First-principles data

Pd₂NiAg₃Sn₂ (Pm), Li_Pd defect (site 2 of 2), sublattice concentration 1/8 by r²SCAN+SOC (remark: doubtful: it includes the strain energy of another functional's geometry) => substitution energy E_sub -0.2 eV
Au2InAl3 (P-4m2), Mg substituting for In, 1 in 4 by PBEsol => substitution energy E_sub -0.5 eV
chalcopyrite CdGeAs2 (I-42d), Lu substituting for Cd, 1 in 8 by MS0 (remark: doubtful: it includes the strain energy of another functional's geometry) => substitution energy E_sub -0.6 eV
SrAu₄Sn (F-43m), La_Sr defect, sublattice concentration 1/4 by r²SCAN+D3(BJ) (remark: doubtful: it includes the strain energy of another functional's geometry) => substitution energy E_sub -0.6 eV